Simulation summary

RuGa2Al4 (Cmcm), slab: large | RPBE (remark: −0.31 eV and −0.20 eV on other faces) | RPBE adsorption energy difference ΔE_Cl − ΔE_OH: -0.02 eV